| Crystal | Space group | System | Functional | Remark | a_iso(⁹¹Zr) [MHz] |
|---|---|---|---|---|---|
| monoclinic zirconium(IV) oxide | P21/c | Ta at the Zr position adjacent to Y at the Zr position, charge -1, spin 1/2, about C1 symmetry, nucleus: Zr with 7 O at 2.05 to 2.28 Å, 3.43 Å from the atom with the most spin | HSE06 | hardly checked against measurements for such a metal; the isotropic part is numerically unsure by about 3 MHz; the isotropic part lacks core polarization | -12.0 |
| HfZrO4 | Pc | Cr on Hf's site, polar orthorhombic phase, Hf and Zr in alternate (001) planes, charge 0, spin 1, about C1 symmetry, nucleus: Zr with 7 O at 2.04 to 2.33 Å, 3.34 Å from the atom with the most spin | PBEsol on HSE06 geometries | hardly checked against measurements for such a metal; the isotropic part is numerically unsure by about 3 MHz; the isotropic part lacks core polarization | -5.56 |
| alpha-Al2O3 | R-3c | C on Al's site next to Zr on Al's site, charge +1, spin 1/2, about C3 symmetry, nucleus: Zr with 6 O at 2.00 to 2.10 Å, part of the defect, 3.07 Å from the atom with the most spin | PBEsol on HSE06 geometries | this charge is never the stable one; the isotropic part is numerically unsure by about 3 MHz; the isotropic part lacks core polarization | 3.88 |
| zircon (ZrSiO4) | - | N at the O position adjacent to Y at the Zr position, charge 0, spin 1, about Cs symmetry, nucleus: Zr with 7 O at 2.06 to 2.30 Å and 1 N at 2.26 Å, 2.26 Å from the atom with the most spin | HSE06 | the isotropic part is numerically unsure by about 3 MHz; the isotropic part lacks core polarization | 9.98 |